1. hexagonal AuNiBa2As2 (space group P-6m2, hexagonal), neutral native Au interstitial, 24-atom cell: r2SCAN meta-GGA (remark: doubtful: a label or description may not fit the structure that was computed) maximum host-atom displacement 2.343 Å
2. Mg2Cr2O7, (110) film, about 15 Å thick (on the ordered crystal's own axes), with Se for the outermost O: PBEsol+DMFT largest paramagnetic-state d-shell local moment at long times 2.183 Bohr magnetons, maximum short-time (τ = 0) d-shell moment 2.566 Bohr magnetons
3. tetragonal Pt4Ti4GeSi3 (space group I-42m, tetragonal), substitutional Pb impurity at the Si site (site 2 of 2), 1 in 6: LDA+SOC energy of substitution 1.7 eV
4. Ni5S7O (space group Cm): HSE06 hybrid DFT calculated band gap 0.0 eV
5. SrMg2As2 (space group P-3m1), (11-20) surface, 4.4 Å film: r2SCAN meta-GGA ionization energy 4.4 eV
6. tetragonal Ni4PdCo2Fe (space group P-4m2, tetragonal), neutral Ni on the Fe site, 32-atom cell, from the pure elements: BEEF-vdW (remark: doubtful: it includes the strain energy of another functional's geometry) E_form 0.3 eV
7. monoclinic FrAsH (space group C2/m, monoclinic), (010) face, 5.7 Å film: HSE06 hybrid DFT electron affinity χ 0.9 eV
8. monoclinic Ac2Li6As3P (space group Cm, monoclinic): DFT (PBEsol) bulk modulus B_0 52 GPa